α-quartz SiO2, substitutional Al impurity at the Si site neighboring a substitutional F impurity at the O site, charge 0, C1 symmetry, atom: the defect's Al, with 3 O and 1 F as neighbours
functional: PBEsol at r2SCAN's lattice
single-atom (Einstein) wavenumber (stiffest axis, with all other atoms held): 637 cm-1